First-principles data

We ran LDA on Ag2CdGeSe2S2 (C2) (remark: doubtful: it includes the strain energy of another functional's geometry) and found that its mixing energy relative to Ag$_{2}$CdGeS$_{4}$ and Ag$_{2}$CdGeSe$_{4}$ in the I$\bar{4}$2m structure is 1.076 meV atom⁻¹.